Computed values

low-density amorphous InGaZnO4 (mass density 5.24 g/cm³) containing an H_i defect, 168-atom supercell, sample 7 by HISS + transition-state theory with r2SCAN prefactors (remark: a learned potential made the glass; the activation energy is too high, to judge by measurements) => log10 of the defect's diffusivity in cm²/s (charge +1, at 100 °C) -20.6, log10 of the defect's diffusivity in cm²/s (charge +1, at 200 °C) -16.3, log10 of the defect's diffusivity in cm²/s (charge +1, at 300 °C) -13.5, log10 of the defect's diffusivity in cm²/s (charge +1, at 400 °C) -11.5